Within HSE06, Cd substituting for Ga (site 1 of 3) in Sr2Pd3AuGa4 [P-4m2] (1 in 16) is found to have a density of states within about 0.4 eV of the Fermi level of 0.410 states/eV per atom.
Within r2SCAN, Ca2PtSi [R3m] is found to have a density of states within about 0.4 eV of the Fermi level of 0.618 states/eV per atom.
The (11-20) surface of LaYSeS [R3m] (4.0 Å film) was studied in r2SCAN+SOC, where its work function equals 2.6 eV.
Within HSE06, Ti3Fe2Ga [P4/mmm] is found to have a density of states within about 0.2 eV of the Fermi level of 0.262 states/eV per atom.